Benchmark for LaCu3Cr4O12 (Im-3)

Néel temperature. Calculations give 333 K with r2SCAN. Measurements give 220 K (quadruple perovskite, coincides with Cu-Cr charge transfer).